First-principles data

[DEVSIM, from AMSET on r2SCAN's bands] Sr2AuSb in Fm-3m, carriers: electrons, level: amset, length: 16, thickness: 5, oxide: 1, gates: 2, supply: 0.7, off: -8 (remark: with a gap too narrow to bar tunnelling): on-state drain current per unit width of the n-channel device = 932 μA/μm